Within PBEsol, the neutral point defect Va_Ti (site 3 of 3) in ZrTi₃O₈ in Cm, No. 8 (pure-element reservoirs, 36-atom supercell) is found to have a formation energy of 15.73 eV. Within PET-OMat-S (machine-learned potential), the neutral point defect Va_Al in GaAlN₂ in P3m1, No. 156 (pure-element reservoirs, 36-atom supercell) is found to have a formation energy of 9.24 eV. Within r2SCAN, a neutral O vacancy (site 2 of 8) in SnGeSi6O16 in C2 (24-atom cell, from the pure elements) is found to have a formation energy of 5.37 eV. The neutral point defect Va_Li (6-fold site) in alpha-Li₃N (32-atom cell, N-rich growth conditions) was studied in PBEsol, where its formation energy equals 0.77 eV. Within PET-OMat-S (machine-learned potential), the neutral point defect Va_Ru (next to 8 Ru) in Ru₃Al in Fm3̄m, No. 225 (32-atom cell, Al-rich growth conditions) is found to have a formation energy of 0.67 eV. The neutral point defect Nᵢ in zinc-blende GaN (32-atom cell, N-rich growth conditions) was studied in PBE, where its formation energy equals 4.81 eV. A neutral Si vacancy (site 3 of 6) in Si2CGe in P3m1 (36-atom cell, from the pure elements) was studied in LDA (remark: doubtful: it includes the strain energy of another functional's geometry), where its formation energy equals -1.21 eV. Within PET-OMAD-S+D3(BJ) (machine-learned potential), the neutral point defect Geᵢ in chalcopyrite ZnGeAs₂ (pure-element reservoirs, 32-atom supercell) is found to have a formation energy of 2.48 eV. The neutral point defect Va_Nb in Nb₂CO in R3̄m, No. 166 (pure-element reservoirs, 28-atom supercell) was studied in MACE-MPA-0 (machine-learned potential), where its formation energy equals 1.02 eV. A neutral Ti vacancy (next to 10 Al and 2 Ti) in Ti2NbAl5 in Pmm2 (32-atom cell, from the pure elements) was studied in BLYP (remark: doubtful: it includes the strain energy of another functional's geometry), where its formation energy equals 1.17 eV. The neutral point defect Cuᵢ in WMoSe₂Te₂ in P3m1, No. 156 (pure-element reservoirs, 24-atom supercell) was studied in LDA (remark: doubtful: it includes the strain energy of another functional's geometry), where its formation energy equals 1.47 eV. The neutral point defect Va_O in rutile VO₂ in P4₂/mnm, No. 136 (24-atom cell, O-rich growth conditions) was studied in PBEsol, where its formation energy equals 3.91 eV. The neutral point defect Va_Hf (site 2 of 4) in Hf₄ZrCN₄ in Cm, No. 8 (pure-element reservoirs, 30-atom supercell) was studied in PBE (remark: doubtful: it includes the strain energy of another functional's geometry), where its formation energy equals 4.65 eV. The neutral point defect S_Se (site 2 of 3) in ZrPtSSe₃ in P3m1, No. 156 (pure-element reservoirs, 24-atom supercell) was studied in rev-vdW-DF2, where its formation energy equals -0.53 eV. The neutral point defect Hᵢ in chalcopyrite BeSiN₂ in I4̄2d, No. 122 (pure-element reservoirs, 32-atom supercell) was studied in PBEsol, where its formation energy equals 3.00 eV. A neutral Li interstitial in Zn2SiO4 in I-42d (28-atom cell, from the pure elements) was studied in WC, where its formation energy equals 0.61 eV. A neutral Cd vacancy in CdZnO2 in P3m1 (36-atom cell, from the pure elements) was studied in PBEsol, where its formation energy equals 4.65 eV. The neutral point defect Va_Ge (next to 3 Ge and 1 Si) in SiGe in Ama2, No. 40 (32-atom cell, Ge-rich growth conditions) was studied in r2SCAN (remark: doubtful), where its formation energy equals 3.00 eV. Within MACE-MPA-0 (machine-learned potential), the neutral point defect Se_C in ZnGeCSe in I2₁2₁2₁, No. 24 (pure-element reservoirs, 32-atom supercell) is found to have a formation energy of -1.47 eV. Within SevenNet-0 (machine-learned potential), the neutral point defect Cᵢ in Nb₂CN in Imm2, No. 44 (pure-element reservoirs, 32-atom supercell) is found to have a formation energy of 1.73 eV. Within LDA, the neutral point defect Va_Sb (next to 3 S and 3 Se) in Sb₄S₃Se₃ in Pm, No. 6 (pure-element reservoirs, 40-atom supercell) is found to have a formation energy of 2.43 eV. The neutral point defect Va_O (3-fold site) in NaLiTaNbO₆ in R3, No. 146 (pure-element reservoirs, 40-atom supercell) was studied in MACE-MPA-0+D3(BJ) (machine-learned potential), where its formation energy equals 5.60 eV. Within PBE, the neutral point defect Hᵢ in w-BN (36-atom cell, B-rich growth conditions) (remark: doubtful: it includes the strain energy of another functional's geometry) is found to have a formation energy of 5.35 eV. Within PBEsol, a neutral In vacancy (site 2 of 2) in In4AlGaAs6 in Cm (36-atom cell, from the pure elements) is found to have a formation energy of 3.34 eV.